Computed values

With r2SCAN meta-GGA, we obtain for ThTcCo intermetallic (Imma) a net spin moment of 0.00 μB per atom.
Calculations on K7Na7Ta2Nb12O28 (P-3) with r²SCAN+rVV10 yield a net spin moment of 0.00 μB per atom.
Calculations on KSrLaTi2ReO9 (P3c1) with r²SCAN+U yield a net spin moment of 0.00 μB per atom.
Calculations on As (P-3m1) with r²SCAN+rVV10 yield a net spin moment of 0.00 μB per atom.
With r²SCAN+U, we obtain for Cu4FeGaRh4O11 (P3m1) (remark: the magnetic order is undecided) a net spin moment of 0.00 μB per atom.
Calculations on AlReO4 (aluminum rhenium oxide) (I41md) with r2SCAN meta-GGA yield a net spin moment of 0.00 μB per atom.
Calculations on La3Sc2AlO9 (lanthanum scandium aluminum oxide) (C2/c) with SCAN yield a net spin moment of 0.00 μB per atom.
With r²SCAN+rVV10, we obtain for Tl2Hg3PoTe3 (P-1) a net spin moment of 0.00 μB per atom.
Calculations on Ca11La3Sm2O14 (P4/mmm) with r²SCAN0 (remark: 4f moments left out) yield a net spin moment of 0.00 μB per atom.
With r2SCAN meta-GGA, we obtain for SrSc2IrO6 (Pc) (remark: the magnetic order is undecided) a net spin moment of 0.10 μB per atom.
Calculations on CaMgGe2 (calcium magnesium germanide) (Pnma) with r2SCAN meta-GGA yield a net spin moment of 0.00 μB per atom.
Calculations on LaY2GaO6 (lanthanum yttrium gallium oxide) (Pmmm) with r2SCAN meta-GGA yield a net spin moment of 0.00 μB per atom.
With r²SCAN+U+rVV10, we obtain for BiNi2TiO6 (bismuth nickel titanium oxide) (P21) a net spin moment of 0.00 μB per atom.
With r²SCAN+rVV10, we obtain for La2SbO5 (Immm) a net spin moment of 0.00 μB per atom.
Calculations on Y2PtP2S (P4/nmm) with r²SCAN+rVV10 yield a net spin moment of 0.00 μB per atom.
Calculations on LiGa6As9 (lithium gallium arsenide) (F-43m) with r2SCAN meta-GGA yield a net spin moment of 0.00 μB per atom.
With r²SCANh, we obtain for Sm2O3 (samarium oxide) (R-3c) (remark: 4f moments left out) a net spin moment of 0.00 μB per atom.
Calculations on CoPb intermetallic (P-3) with r2SCAN meta-GGA (remark: the magnetic order is undecided) yield a net spin moment of 0.86 μB per atom.
With r2SCAN meta-GGA, we obtain for Ni4Sn7As6 (nickel tin arsenide) (R-3) a net spin moment of 0.00 μB per atom.
Calculations on Sc6ZnGaC2 (Fm-3m) with r2SCAN meta-GGA yield a net spin moment of 0.00 μB per atom.
With r²SCAN+rVV10, we obtain for Mn(SH)Br (P3m1) a net spin moment of 0.00 μB per atom.
With r²SCAN+U, we obtain for YTi15O24 (yttrium titanium oxide) (Cm) (remark: the magnetic order is undecided) a net spin moment of 0.00 μB per atom.
With r2SCAN meta-GGA, we obtain for TiAsH (P-6m2) a net spin moment of 0.00 μB per atom.
With r2SCAN meta-GGA, we obtain for Ti5Si4 (titanium silicide) (P41212) a net spin moment of 0.00 μB per atom.
Calculations on Ba3(AsO4)2 (R-3m) with HSE06 hybrid DFT yield a net spin moment of 0.00 μB per atom.
Calculations on HgW6O18 (mercury tungsten oxide) (Pmc21) with HSE06 hybrid DFT yield a net spin moment of 0.00 μB per atom.
With r2SCAN meta-GGA, we obtain for Cs2GeSi (P23) a net spin moment of 0.00 μB per atom.
With r2SCAN meta-GGA, we obtain for Ti3Mn4GaH (titanium manganese gallium hydride) (P4/mmm) a net spin moment of 0.00 μB per atom.
Calculations on Ga2TeS (P63mc) with r²SCAN+rVV10 yield a net spin moment of 0.00 μB per atom.
With r2SCAN meta-GGA, we obtain for Ba5TbTe3 (barium terbium telluride) (P63/mmc) (remark: 4f moments left out; the magnetic order is undecided) a net spin moment of 0.11 μB per atom.
Calculations on MnFe4N5 (manganese iron nitride) (R3m) with r2SCAN meta-GGA yield a net spin moment of 0.00 μB per atom.
With r²SCAN+rVV10, we obtain for CuGa2RhS5 (Cmc21) a net spin moment of 0.00 μB per atom.